Computed values

| crystal | system | method | remark | result |
|---|---|---|---|---|
| the reaction CH3CH* + O* → CH2CH* + OH* on Ru(10-11) | - | harmonic transition-state theory on r2SCAN+rVV10//rev-vdW-DF2 | the same calculation in rev-vdW-DF2 missed its lab check on barriers | log10 of the forward rate constant in s⁻¹ at 200 °C, per site at unit coverages 0.3; log10 of the forward rate constant in s⁻¹ at 300 °C, per site at unit coverages 2.4; log10 of the forward rate constant in s⁻¹ at 400 °C, per site at unit coverages 3.9; lg(k<sub>rev</sub>/s⁻¹) at 300 °C, site-normalised, unit coverages 4.9 |
| the reaction Mo((CH3)3CN)2(N(CH3)2)2* → Mo((CH3)3CN)2(N(CH3)2)* + N(CH3)2* on Mo(110) precovered with 1.7 N(CH3)2 per nm² | 1.75 nm² cell | harmonic transition-state theory on r2SCAN+rVV10//rev-vdW-DF2 | the same calculation in rev-vdW-DF2 missed its lab check on clean surfaces' barriers; may be too fast, as any rise to the separated fragments isn't counted | log10 of the forward rate coefficient in s⁻¹ at 200 °C 11.5; log10 of the forward rate coefficient in s⁻¹ at 300 °C 11.8; log10 of the forward rate coefficient in s⁻¹ at 400 °C 12.0; log₁₀ of the reaction probability per gas-surface collision at 300 °C, without blocking by the layer 0.0 |